First-principles data

r²SCAN+rVV10 run on Ca3SrSe4 (Cmmm, #65) finished: elastic constant (C44) = 27.5 GPa, elastic constant (C55) = 50.5 GPa, elastic constant (C66) = 27.6 GPa